{"compound": "bare Ru(0001) surface", "system": "reaction HfCp2Me2 → C12H15Hf* + H* (by C-H scission; HfCp2Me2 = bis(cyclopentadienyl)dimethylhafnium) at a full inhibitor layer of butanethiol (bound by BuSH → C4H9S* + ½ H2; 5.7 per nm²), less one molecule per cell,, cell footprint 1.57 nm², gas pressure set to 10 Pa", "method": "transition-state theory on r2SCAN+rVV10", "remark": "not checked against measurements; an unconfirmed saddle; assumes that the H is carried off; the inhibitors move aside, over an unknown barrier; with estimated vibrations", "log10 of the net rate per site in s⁻¹ at 150 °C, ignoring competing reactions": -13.9, "log10 of the net rate per site in s⁻¹ at 250 °C, ignoring competing reactions": -11.9, "log10 of the net rate per site in s⁻¹ at 350 °C, ignoring competing reactions": -10.5}
{"compound": "clean TiN(100) surface", "system": "reaction RuO4 → RuO3* + O* at a full inhibitor layer of methanesulfonic acid (bound by MeSO3H → CH3SO3* + ½ H2; 5.6 per nm²), cell footprint 1.78 nm², gas pressure set to 10 Pa", "method": "transition-state theory on r2SCAN+rVV10", "remark": "not checked against measurements; from a constrained structure, not a true saddle; its electronic state is in doubt; the adsorbed precursor is ionized, so this holds only at about one per cell; the final products' energy is unknown; with estimated vibrations", "log10 of the net rate per site in s⁻¹ at 150 °C, ignoring competing reactions": -40.0, "log10 of the net rate per site in s⁻¹ at 250 °C, ignoring competing reactions": -32.5, "log10 of the net rate per site in s⁻¹ at 350 °C, ignoring competing reactions": -27.4}
{"compound": "amorphous HfO2 with 6.7 OH per nm²", "system": "reaction acetone → C3H5O* + H* (as an enolate), 1.19 nm² cell, gas at 10 Pa", "method": "transition-state theory on ωB97M-V//r2SCAN+rVV10", "remark": "r2SCAN+rVV10 missed its lab check on sticking probabilities; a by-product's leaving isn't counted; one patch of a glass that a learned potential made; the product can fall back, so it assumes a further step that takes 1 s; with estimated vibrations", "log10 of the net rate per site in s⁻¹ at 150 °C, ignoring competing reactions": -9.1, "log10 of the net rate per site in s⁻¹ at 250 °C, ignoring competing reactions": -10.2, "log10 of the net rate per site in s⁻¹ at 350 °C, ignoring competing reactions": -11.0, "log10 of the net rate per site in s⁻¹ at 450 °C, ignoring competing reactions": -11.6}
{"compound": "amorphous SiO2 with 4.1 OH/nm²", "system": "reaction O-H* + RuO4 → O-RuO3(OH)* at a full inhibitor layer of (dimethylamino)dimethyl(octyl)silane (bound by SiMe2(nOct)(NMe2) + H* → SiC10H23* + C2H7N; 2.8 per nm²), cell footprint 1.45 nm², gas pressure set to 10 Pa", "method": "transition-state theory on r2SCAN+rVV10", "remark": "not checked against measurements; an unconfirmed saddle; one patch of a glass that a learned potential made; the product can fall back, so it assumes a further step that takes 1 s; the slab has a lower form; with estimated vibrations", "log10 of the net rate per site in s⁻¹ at 150 °C, ignoring competing reactions": -25.4, "log10 of the net rate per site in s⁻¹ at 250 °C, ignoring competing reactions": -22.8, "log10 of the net rate per site in s⁻¹ at 350 °C, ignoring competing reactions": -21.1}
{"compound": "hydroxylated monoclinic ZrO2 (-111) surface with a bridging OH density of 4.5 nm⁻²", "system": "reaction O-H* + MoO2Cl2 → O-MoO2Cl* + HCl at a full inhibitor layer of (dimethylamino)trimethylsilane (bound by SiMe3(NMe2) + H* → SiC3H9* + C2H7N; 3.0 per nm²), cell footprint 1.33 nm², gas pressure set to 10 Pa", "method": "transition-state theory on rev-vdW-DF2//r2SCAN+rVV10", "remark": "not checked against measurements; from a constrained structure, not a true saddle; the top may be a constrained point on the way into the layer; with estimated vibrations", "log10 of the net rate per site in s⁻¹ at 250 °C, ignoring competing reactions": -12.8, "log10 of the net rate per site in s⁻¹ at 400 °C, ignoring competing reactions": -10.3, "log10 of the net rate per site in s⁻¹ at 550 °C, ignoring competing reactions": -8.7}
{"compound": "amorphous WO3 with 4.1 OH per nm² (a model of tungsten's native oxide), carrying the product of MoO2(acac)2 → MoO2(acac)* + acac*", "system": "reaction MoO2(acac)* + H2 → MoHO2* + Hacac, 1.46 nm² cell, gas at 10 Pa", "method": "transition-state theory on ωB97M-V//r2SCAN+rVV10", "remark": "not checked against measurements; a structure isn't fully relaxed; one patch of a glass that a learned potential made; the precursor's own reaction is doubtful", "log10 of the net rate per site in s⁻¹ at 150 °C, ignoring competing reactions": -12.8, "log10 of the net rate per site in s⁻¹ at 250 °C, ignoring competing reactions": -9.9, "log10 of the net rate per site in s⁻¹ at 350 °C, ignoring competing reactions": -7.9, "log10 of the net rate per site in s⁻¹ at 450 °C, ignoring competing reactions": -6.4}
{"compound": "bare W(110)", "system": "reaction Hf(MeCp)2Me(OMe) → Hf(MeCp)2(OMe)* + Me* (Hf(MeCp)2Me(OMe) = methoxo(methyl)bis(methylcyclopentadienyl)hafnium) at a full inhibitor layer of butanethiol (bound by BuSH → C4H9S* + ½ H2; 6.1 per nm²), 1.48 nm² cell, gas at 10 Pa", "method": "transition-state theory on optB88-vdW//r2SCAN+rVV10", "remark": "not checked against measurements; from a constrained structure, not a true saddle; the final products' energy is unknown; with estimated vibrations", "log10 of the net rate per site in s⁻¹ at 150 °C, ignoring competing reactions": -87.1, "log10 of the net rate per site in s⁻¹ at 250 °C, ignoring competing reactions": -71.5, "log10 of the net rate per site in s⁻¹ at 350 °C, ignoring competing reactions": -60.8}
{"compound": "bare Cu(111) surface", "system": "reaction [C8H17O3P]H* + RuO4 → [C8H17O3P]RuO3(OH)* at a full inhibitor layer of octylphosphonic acid (bound by OctPO3H2 → PC8H18O3* + ½ H2; 5.4 per nm²), less one molecule per cell,, cell footprint 1.48 nm², gas pressure set to 10 Pa", "method": "transition-state theory on rev-vdW-DF2//r2SCAN+rVV10", "remark": "not checked against measurements; from a constrained structure, not a true saddle; the rate leaves out the wait in a deeper state, so may be far too fast; the reference layer relaxed to a lower form; the top may be a constrained point on the way into the layer; with estimated vibrations", "log10 of the net rate per site in s⁻¹ at 150 °C, ignoring competing reactions": -1.5, "log10 of the net rate per site in s⁻¹ at 250 °C, ignoring competing reactions": -1.1, "log10 of the net rate per site in s⁻¹ at 350 °C, ignoring competing reactions": -1.2}
{"compound": "amorphous MoO3 with 4.1 OH/nm² (model of the native oxide on Mo)", "system": "reaction O-H* + Ru(tmm)(CO)3 → O-Ru(CO)3(tmm·H)* (Ru(tmm)(CO)3 = tricarbonyl(trimethylenemethane)ruthenium) at a full inhibitor layer of butylphosphonic acid (bound by BuPO3H2 + OH* → PC4H10O3* + H2O; 3.4 per nm²), less one molecule per cell,, cell footprint 1.46 nm², gas pressure set to 10 Pa", "method": "transition-state theory on optB88-vdW//r2SCAN+rVV10", "remark": "not checked against measurements; a structure isn't fully relaxed; from a constrained structure, not a true saddle; one patch of a glass that a learned potential made; the product can fall back, so it assumes a further step that takes 1 s; the reference layer relaxed to a lower form; with estimated vibrations", "log10 of the net rate per site in s⁻¹ at 150 °C, ignoring competing reactions": -22.2, "log10 of the net rate per site in s⁻¹ at 250 °C, ignoring competing reactions": -20.5, "log10 of the net rate per site in s⁻¹ at 350 °C, ignoring competing reactions": -19.3}
{"compound": "OH-terminated disordered RuO2 layer on Ru(0001) at 3.8 OH/nm², modelling native ruthenium oxide", "system": "reaction C4H9S* → C4H9* + S* at a full inhibitor layer of butanethiol (bound by BuSH + OH* → C4H9S* + H2O; 3.8 per nm²), in-plane cell area 1.57 nm²", "method": "transition-state theory on optB88-vdW//r2SCAN+rVV10", "remark": "r2SCAN+rVV10 missed its lab check on layers' densities and losses; a structure isn't fully relaxed; its electronic state is in doubt; one patch of a glass that a learned potential made; the loss may only thin the layer; the product can fall back, so it assumes a further step that takes 1 s; the products may lie far above their lowest places; with estimated vibrations", "log10 of the net rate per site in s⁻¹ at 150 °C, ignoring competing reactions": -13.1, "log10 of the net rate per site in s⁻¹ at 250 °C, ignoring competing reactions": -10.6, "log10 of the net rate per site in s⁻¹ at 350 °C, ignoring competing reactions": -8.9, "log10 of the net rate per site in s⁻¹ at 450 °C, ignoring competing reactions": -7.7}
{"compound": "NH2/H-terminated Si(100)-(2×1) (one of each per dimer, all NH2 on the same side of the dimer row)", "system": "reaction N-H* + HfCl4 → N-HfCl3* + HCl at a full inhibitor layer of butanethiol (bound by BuSH + NH2* → C4H9S* + NH3; 3.4 per nm²), less one molecule per cell,, cell footprint 1.18 nm², gas pressure set to 10 Pa", "method": "transition-state theory on r2SCAN+rVV10", "remark": "not checked against measurements; from a constrained structure, not a true saddle; with estimated vibrations", "log10 of the net rate per site in s⁻¹ at 150 °C, ignoring competing reactions": -4.2, "log10 of the net rate per site in s⁻¹ at 250 °C, ignoring competing reactions": -1.4, "log10 of the net rate per site in s⁻¹ at 350 °C, ignoring competing reactions": -1.1}
{"compound": "(0001) surface of wurtzite CoO bearing 5.7 bridging OH groups per square nanometre, representing cobalt native oxide", "system": "reaction MoO2Cl2 → MoO2Cl* + Cl* at a full inhibitor layer of butylphosphonic acid (bound by BuPO3H2 → PC4H10O3* + H*; 2.8 per nm²), cell footprint 1.40 nm², gas pressure set to 10 Pa", "method": "transition-state theory on rev-vdW-DF2//r2SCAN+rVV10", "remark": "not checked against measurements; the product can fall back, so it assumes a further step that takes 1 s; this method nearly closes the oxide's gap; with estimated vibrations", "log10 of the net rate per site in s⁻¹ at 250 °C, ignoring competing reactions": -7.3, "log10 of the net rate per site in s⁻¹ at 400 °C, ignoring competing reactions": -8.5, "log10 of the net rate per site in s⁻¹ at 550 °C, ignoring competing reactions": -9.3}